First-principles data

crystal, space group, method, result
Hf2InN, R3m, DFT-PBEsol, frequency of the lowest Γ-point optical mode (negative values denote imaginary frequencies) 78.78 cm-1; phonon-limited in-plane resistivity ρab at 300 K 18.57 μΩ·cm; phonon-limited electrical resistivity ρc at 300 K 44.28 μΩ·cm; e-ph coupling constant 0.325; electronic mean free path at T = 300 K 7.705 nm
ordered Sr0.5Ca0.5F, R-3m, DFT (LDA), frequency of the lowest Γ-point optical mode (negative values denote imaginary frequencies) 116.1 cm-1